DFT results

Task: estimate the mBEEF result for CrIr3 (Pmmn).
Answer: density of states within about 0.4 eV of the Fermi level 0.860 states/eV per atom

Q: What does r2SCAN give for neutral Cu at an interstitial site in In3Ga5P2As6 (P1, No. 1) (32-atom supercell, referenced to the pure elements) (remark: doubtful)?
A: The formation energy is 1.88 eV.

Q: What does optB88-vdW give for Sc4IrCuAuIn (P2/m, No. 10) (remark: doubtful: it includes the strain energy of another functional's geometry)?
A: The energy of mixing from Sc4IrCu2In and Sc4IrAu2In in the R-3m structure is 1.742 meV/atom.

Q: What does LDA give for KBiTe2 (R-3m, No. 166)?
A: The computed smallest direct gap is 1.125 eV.

Q: What does r2SCAN give for Hf4S (P2/c)?
A: The computed band gap is 0.00 eV.

Task: estimate the PET-OMat-S+D3(BJ) (machine-learned potential) result for As2Se3 (Pnma, No. 62).
Answer: formation energy -0.10 eV/atom
Experimentally, As2Se3 (phase not stated) has a formation enthalpy of -102.6 kJ/mol.

Task: estimate the r2SCAN result for Na4Br3Cl (Pm-3m, No. 221) (remark: doubtful: the differences between the cells may be largely numerical noise or rounding).
Answer: volume 24.7 Å³/atom

Task: estimate the SCAN+rVV10 result for an Ir atom occupying a Pt lattice site (next to 12 Pt) in RhPt4 (R-3m, No. 166) (on 1 of 28 sublattice sites) (remark: doubtful: it includes the strain energy of another functional's geometry).
Answer: substitution energy 0.36 eV